Calculated properties

According to DFT-r2SCAN, gamma′-trinickel aluminide in Pm-3m, #221 ((110) biaxial strain, ε = +2.4%) has a lowest zone-center optical phonon frequency (negative if imaginary) of 201.0 cm⁻¹. At the PBEsol+D3(BJ) level, Ba2 Sn1 Zn1 in Fm-3m, #225 shows a lowest zone-center optical phonon frequency (negative if imaginary) of 81.09 cm⁻¹.